gaseous TiFCl, name: chlorofluorotitanium
functional: B2GP-PLYP-D3(BJ)//ωB97X-D3(BJ)
remark: the singlet is spin-contaminated, so the true gap is probably about twice this
electronic energy of the singlet relative to the triplet: 0.44 eV

gaseous Rh(OMe)2⁻, triplet, rearranged, anion of: dimethoxorhodium
functional: PBE0-D3(BJ)//ωB97X-D3(BJ)
electronic energy of the singlet relative to the triplet: 0.38 eV

gaseous Rh(NH2), name: amidorhodium
functional: B2GP-PLYP-D3(BJ)//ωB97X-D3(BJ)
remark: the singlet is spin-contaminated, so the true gap is probably about twice this
electronic energy of the singlet relative to the triplet: 0.22 eV

gaseous IrMeF3⁻, triplet, anion of: trifluoro(methyl)iridium
functional: r2SCAN-D4//ωB97X-D3(BJ)
remark: the singlet is spin-contaminated, so the true gap is probably about twice this
electronic energy of the singlet relative to the triplet: 0.36 eV

gaseous IrBr4⁻, triplet, anion of: iridium tetrabromide
functional: B2GP-PLYP-D3(BJ)//ωB97X-D3(BJ)
remark: the singlet is spin-contaminated, so the true gap is probably about twice this
electronic energy of the singlet relative to the triplet: 0.25 eV

gaseous MoMeCl4⁻, triplet, anion of: tetrachloro(methyl)molybdenum
functional: r2SCAN-D4//ωB97X-D3(BJ)
remark: the singlet is spin-contaminated, so the true gap is probably about twice this
electronic energy of the singlet relative to the triplet: 0.39 eV

gaseous OsBr3⁺, triplet, cation of: osmium tribromide
functional: r2SCAN-D4//ωB97X-D3(BJ)
remark: the singlet is spin-contaminated, so the true gap is probably about twice this
electronic energy of the singlet relative to the triplet: 0.24 eV

gaseous NiCp2, name: bis(cyclopentadienyl)nickel
functional: B2GP-PLYP-D3(BJ)//ωB97X-D3(BJ)
remark: the singlet is spin-contaminated, so the true gap is probably about twice this
electronic energy of the singlet relative to the triplet: 0.42 eV